Computed values

According to LDA, Y3NbO7 (Pnma) (remark: doubtful) has a m_e* of 2.03 m_0.

At the PBEsol level, ordered Cd0.8Zn0.2Se (I-4) (-2.4% biaxial strain parallel to (001)) shows a m_e* of 0.06 m_0.

According to TASK, CsAlS2 (C2/c) has a m_e* of 0.79 m_0.

At the LDA level, CdClI (P21/m) (+2.4% axial strain in the [001] direction) shows a m_e* of 0.29 m_0.

According to LDA, Al8P5As3 (Amm2) (remark: doubtful) has a m_e* of 0.31 m_0.

According to LDA, BaHTeI (P63mc) (remark: doubtful: it relaxed to a cell whose proportions differ from the given one's by over 8%) has a m_e* of 0.47 m_0.

According to MGGAC, delafossite LaCuO2 (R-3m) has a m_e* of 0.73 m_0.

According to r²SCAN+D4, CdZn3O4 (R-3m) has a m_e* of 0.19 m_0.